Simulation summary

r2SCAN meta-GGA predicts that a Zn atom (bonded to 4 O; to 5 O without the defect; 3.26 Å from the defect) at interstitial H (charge +1; as a hydroxyl; nearest metals Zn at 2.3 Å, Zn at 2.5 Å, Zn at 2.5 Å, In at 2.6 Å and Zn at 2.7 Å) in amorphous In-Zn oxide (In:Zn = 1:2) (remark: such values missed their lab check; a learned potential made the glass) has a quadrupole coupling C_Q of ⁶⁷Zn of 22.1 MHz and a field-gradient asymmetry η of 0.20.

r2SCAN meta-GGA gives a Zn atom (bonded to 4 O; 2.43 Å from the defect) at interstitial H (charge -1; as a hydroxyl; nearest metals Zn at 2.4 Å, Zn at 2.5 Å, In at 2.7 Å, In at 2.9 Å and In at 3.0 Å) in amorphous phase of In-Ga-Zn-O with 2:1:2 cation stoichiometry (remark: such values missed their lab check; a learned potential made the glass; it may ionize in a larger cell; metals trap two of the electrons, and in HSE06 such forms are almost never as stable as charge +1; includes a lasting rearrangement of the glass) a quadrupole coupling C_Q of ⁶⁷Zn of 18.0 MHz and a field-gradient asymmetry η of 0.37.

HSE06 on r2SCAN geometries predicts that a Zn atom (bonded to 4 O at 1.92 to 2.06 Å) in a-Ga-Zn-O (cation ratio Ga:Zn = 1:5) (defect-free, quenched sample 3) (remark: such values missed their lab check; a learned potential made the glass) has a quadrupole coupling C_Q of ⁶⁷Zn of -22.8 MHz.

r2SCAN meta-GGA predicts that a Zn atom (bonded to 4 O; 2.86 Å from the defect) at interstitial H (charge +1; as a hydroxyl; nearest metals Zn at 2.3 Å, Zn at 2.4 Å, In at 2.7 Å, Zn at 2.9 Å and Zn at 3.2 Å) in a-In-Zn-O (cation ratio In:Zn = 1:3) (remark: such values missed their lab check; a learned potential made the glass; includes a lasting rearrangement of the glass) has a quadrupole coupling C_Q of ⁶⁷Zn of 11.3 MHz and a field-gradient asymmetry η of 0.42.

LAK on r2SCAN geometries predicts that a Zn atom (bonded to 4 O; 3.54 Å from the defect) at interstitial H (charge -1; as H on metal; nearest metals Zn at 1.6 Å, Zn at 1.6 Å, Ga at 3.0 Å, Zn at 3.5 Å and Zn at 3.6 Å) in amorphous Ga-Zn oxide (Ga:Zn = 1:2) (remark: such values missed their lab check; a learned potential made the glass; usually not the lowest form at this charge; includes a lasting rearrangement of the glass; the sign means little, as η is near 1) has a quadrupole coupling C_Q of ⁶⁷Zn of -16.9 MHz.

LAK on r2SCAN geometries gives a Zn atom (bonded to 3 O; 2.38 Å from the defect) at interstitial H (charge -1; as a hydroxyl; nearest metals Zn at 2.4 Å, Ga at 2.4 Å, Zn at 2.5 Å, Zn at 2.6 Å and Ga at 2.6 Å) in amorphous phase of In-Ga-Zn-O with 1:3:6 cation stoichiometry (remark: such values missed their lab check; a learned potential made the glass; metals trap two of the electrons, and in HSE06 such forms are almost never as stable as charge +1; includes a lasting rearrangement of the glass) a quadrupole coupling C_Q of ⁶⁷Zn of 16.9 MHz.

HSE06 on r2SCAN geometries gives a Zn atom (bonded to 3 O; to 4 O without the defect; 1.91 Å from the defect) at an O vacancy (charge 0; the missing O was bonded to 1 Ga and 3 Zn; nearest metals Ga at 1.6 Å, Zn at 1.7 Å, Zn at 1.9 Å, Zn at 2.4 Å and Zn at 3.4 Å) in amorphous phase of In-Ga-Zn-O with 2:1:3 cation stoichiometry (remark: such values missed their lab check; a learned potential made the glass) a quadrupole coupling C_Q of ⁶⁷Zn of 17.4 MHz.

HSE06 on r2SCAN geometries gives a Zn atom (bonded to 3 O; to 4 O without the defect; 2.27 Å from the defect) at an O vacancy (charge +2; the missing O was bonded to 4 Zn; nearest metals Zn at 2.3 Å, Zn at 2.5 Å, Zn at 2.7 Å, Zn at 2.7 Å and Ga at 3.3 Å) in a-Ga-Zn-O (cation ratio Ga:Zn = 1:1) (remark: such values missed their lab check; a learned potential made the glass) a quadrupole coupling C_Q of ⁶⁷Zn of 51.4 MHz.

r2SCAN meta-GGA predicts that a Zn atom (bonded to 4 O at 1.94 to 2.04 Å) in a-In-Zn-O (cation ratio In:Zn = 1:5) (defect-free, quenched sample 4) (remark: such values missed their lab check; a learned potential made the glass) has a quadrupole coupling C_Q of ⁶⁷Zn of -8.5 MHz and a field-gradient asymmetry η of 0.87.

LAK on r2SCAN geometries predicts that a Zn atom (bonded to 4 O; 3.80 Å from the defect) at an O vacancy holding one H (charge -1; as H on metal; the missing O was bonded to 3 Ga; nearest metals Ga at 1.8 Å, Ga at 1.8 Å, Ga at 2.5 Å, Ga at 3.4 Å and Ga at 3.7 Å) in amorphous Ga-Zn oxide (Ga:Zn = 5:1) (remark: such values missed their lab check; a learned potential made the glass; metals trap two of the electrons) has a quadrupole coupling C_Q of ⁶⁷Zn of 50.0 MHz.

LAK on r2SCAN geometries predicts that a Zn atom (bonded to 3 O; to 4 O without the defect; 2.25 Å from the defect) at an O vacancy with one H 3.7 Å away (charge -1; as H on metal; the missing O was bonded to 2 Ga and 1 Zn; the metals nearest to the vacant site are Zn at 1.4 Å, In at 1.9 Å, Zn at 2.3 Å, Ga at 3.0 Å and Zn at 3.3 Å) in amorphous phase of In-Ga-Zn-O with 1:1:2 cation stoichiometry (remark: such values missed their lab check; a learned potential made the glass; metals trap two of the electrons, and in HSE06 such forms are almost never as stable as charge +1) has a quadrupole coupling C_Q of ⁶⁷Zn of 46.9 MHz.

HSE06 on r2SCAN geometries gives a Zn atom (bonded to 4 O at 1.93 to 2.04 Å) (the higher in coupling of 2 such) in amorphous phase of In-Ga-Zn-O with 1:2:1 cation stoichiometry (defect-free, quenched sample 5) (remark: such values missed their lab check; a learned potential made the glass) a quadrupole coupling C_Q of ⁶⁷Zn of 13.6 MHz.